Computed values

| compound | method | remark | result |
|---|---|---|---|
| P63/mmc Ti2GaN (10-11)/I-42m Cu2CdSiTe4 (001) interface | r2SCAN+rVV10 with HSE06 band edges | this method failed a lab check: a barrier's change between two metals on one substrate | electron barrier 0.55 eV; hole barrier 0.59 eV |
| Cmcm MgTi2O5 (001)/I-43d Sc4C3 (110) stack | r2SCAN+rVV10 | - | shortest distance across 1.94 Å |
| amorphous BaxSr1−xO (x = 0.7) on 4H-SiC | r2SCAN with hybrid band edges | a learned potential made the glass | hole barrier 0.895 eV |
| Cmcm CaAg (010)/Fm-3m ZrO2 (111) stack | r2SCAN+rVV10 | - | shortest distance across 2.17 Å; interface dipole -0.51 eV |
| Pnma ZrPtGe (001)/R-3m Ba2NF (0001) stack | r2SCAN+rVV10 | this method failed a lab check: work of separation | work of separation 1.54 J/m² |
| Pm-3m MgPd (100)/P-3m1 BaMg2Bi2 (10-11) stack | r2SCAN+rVV10 | this method failed a lab check: work of separation | work of separation 1.67 J/m² |
| P-31m CdAs2O6 (10-11)/P-3m1 HfS2 (0001) stack | r2SCAN+rVV10 | - | work of separation 0.31 J/m²; shortest distance across 2.89 Å; interface dipole 0.32 eV |
| K on H-terminated diamond(111) | DFT-r2SCAN | - | interface energy -0.84 J/m² |